Simulation summary

Crystal & Case & Functional & Distance from the Ar atom to its nearest neighbour, O (charge -1) [Å] \\
\hline
cubic Dy$_2$O$_3$ & Ar interstitial & r²SCAN & 2.53 \\